Within r²SCAN, Pd on Al's site in InAl7N8 (space group Cm) (an ordered alloy, on the 2a site with 4 N neighbours at a mean 1.91 Å) (remark: the spin is unsure) is found to have a number of singly occupied orbitals in the +2 charge state of 1, a number of singly occupied orbitals in the +1 charge state of 2, a number of singly occupied orbitals in the 0 charge state of 3, a number of singly occupied orbitals in the -1 charge state of 2, a number of singly occupied orbitals in the -2 charge state of 1 and a number of singly occupied orbitals in the -3 charge state of 0.0.
Within r²SCAN, Li on Al's site in GaAl7N8 (space group Cm) (an ordered alloy, on the 2a site with 4 N neighbours at a mean 1.90 Å) (remark: a lower state may be missing) is found to have a number of singly occupied orbitals in the -1 charge state of 1 and a number of singly occupied orbitals in the -2 charge state of 0.0.
A Cr-on-Cd substitution (CrCd) in zinc blende cadmium telluride (space group F4̄3m) was studied in r2SCAN+rVV10, where its number of singly occupied orbitals in the +1 charge state equals 3, its number of singly occupied orbitals in the 0 charge state equals 4, its number of singly occupied orbitals in the -1 charge state equals 5, its m_loc(Cr), q = +1, PAW-sphere projection equals 3.19 μB, its m_loc(Cr), q = 0, PAW-sphere projection equals 3.45 μB and its m_loc(Cr), q = -1, PAW-sphere projection equals 3.72 μB.
An interstitial Mn atom (Mnᵢ) in tetragonal ordered Ga₀.₅Al₀.₅Sb (space group P4̄m2) (ordered phase of the alloy) was studied in r2SCAN+rVV10 (remark: a lower state may be missing), where its number of singly occupied orbitals in the +2 charge state equals 5, its number of singly occupied orbitals in the +1 charge state equals 4, its number of singly occupied orbitals in the 0 charge state equals 3, its m_loc(Mn), q = +2, PAW-sphere projection equals 4.23 μB, its m_loc(Mn), q = +1, PAW-sphere projection equals 3.83 μB and its m_loc(Mn), q = 0, PAW-sphere projection equals 3.55 μB.
An In-on-Sn substitution (InSn) in ordered inverse spinel zinc orthostannate (space group P4₁22) was studied in r²SCAN, where its number of singly occupied orbitals in the +1 charge state equals 0.0, its number of singly occupied orbitals in the 0 charge state equals 1 and its number of singly occupied orbitals in the -1 charge state equals 0.0.
Within r²SCAN, a W-on-Al substitution (WAl) in cubic ordered In₀.₂₅Al₀.₇₅P (space group P4̄3m) (ordered phase of the alloy) (remark: the spin is unsure) is found to have a number of singly occupied orbitals in the +2 charge state of 1, a number of singly occupied orbitals in the +1 charge state of 2, a m_loc(W), q = +2, PAW-sphere projection of 0.84 μB and a m_loc(W), q = +1, PAW-sphere projection of 1.50 μB.
Within r2SCAN+rVV10, a Re-on-Al substitution (ReAl) in cubic AlSb (aluminum antimonide) (space group F4̄3m) (remark: the spin is unsure) is found to have a number of singly occupied orbitals in the +2 charge state of 2, a number of singly occupied orbitals in the 0 charge state of 0.0, a number of singly occupied orbitals in the -1 charge state of 1, a m_loc(Re), q = +2, PAW-sphere projection of 1.65 μB and a m_loc(Re), q = -1, PAW-sphere projection of 0.56 μB.
A B-on-Mg substitution (BMg) in cubic ordered Mg₀.₇₅Cd₀.₂₅Te (space group P4̄3m) (ordered phase of the alloy) was studied in r2SCAN+rVV10, where its number of singly occupied orbitals in the +1 charge state equals 0.0, its number of singly occupied orbitals in the 0 charge state equals 1 and its number of singly occupied orbitals in the -1 charge state equals 0.0.
Within r²SCAN, a Mn-on-Zn substitution (MnZn) in orthorhombic ordered Mg₀.₅Zn₀.₅O (space group Pmc2₁) (ordered phase of the alloy) is found to have a number of singly occupied orbitals in the +2 charge state of 3, a number of singly occupied orbitals in the +1 charge state of 4, a number of singly occupied orbitals in the 0 charge state of 5, a m_loc(Mn), q = +2, PAW-sphere projection of 2.74 μB, a m_loc(Mn), q = +1, PAW-sphere projection of 3.60 μB and a m_loc(Mn), q = 0, PAW-sphere projection of 4.43 μB.
Within r2SCAN+rVV10, a Ca-on-Mo substitution (CaMo) in hexagonal molybdenum ditelluride (remark: the spin is unsure) is found to have a number of singly occupied orbitals in the -2 charge state of 2 and a m_loc(Ca), q = -2, PAW-sphere projection of 0.02 μB.
Re on Al's site in MgAl2O4 spinel (space group Fd-3m) was studied in r²SCAN (remark: the spin is unsure), where its number of singly occupied orbitals in the -2 charge state equals 0.0, its m_loc(Re), q = +3, PAW-sphere projection equals 0.82 μB, its m_loc(Re), q = +2, PAW-sphere projection equals 1.68 μB, its m_loc(Re), q = +1, PAW-sphere projection equals 2.53 μB, its m_loc(Re), q = 0, PAW-sphere projection equals 1.74 μB and its m_loc(Re), q = -1, PAW-sphere projection equals 0.88 μB.
Within r²SCAN, As on O's site in rhombohedral BaTiO3 (space group R3m) is found to have a number of singly occupied orbitals in the +7 charge state of 0.0.
Within r2SCAN+rVV10, an interstitial Co atom (Coᵢ) in tellurobismuthite (bismuth telluride) (remark: a lower state may be missing) is found to have a number of singly occupied orbitals in the +2 charge state of 3, a number of singly occupied orbitals in the +1 charge state of 2, a m_loc(Co), q = +2, PAW-sphere projection of 2.14 μB and a m_loc(Co), q = +1, PAW-sphere projection of 1.81 μB.
Within r²SCAN, Ni on Ti's site in rutile TiO2 (space group P42/mnm) is found to have a number of singly occupied orbitals in the +2 charge state of 0.0.
Within r2SCAN+rVV10, Ba on Hf's site in 1T-HfS2 (space group P-3m1) is found to have a number of singly occupied orbitals in the +2 charge state of 0.0 and a number of singly occupied orbitals in the 0 charge state of 0.0.
Within r²SCAN, an interstitial C atom (Cᵢ) in cubic ordered Mg₀.₁₂₅Zn₀.₈₇₅Se (space group F4̄3m) (ordered phase of the alloy) (remark: the spin is unsure; a lower state may be missing) is found to have a number of singly occupied orbitals in the +2 charge state of 0.0, a number of singly occupied orbitals in the +1 charge state of 1, a number of singly occupied orbitals in the 0 charge state of 2, a number of singly occupied orbitals in the -1 charge state of 1, a m_loc(C), q = +1, PAW-sphere projection of 0.16 μB and a m_loc(C), q = 0, PAW-sphere projection of 0.60 μB.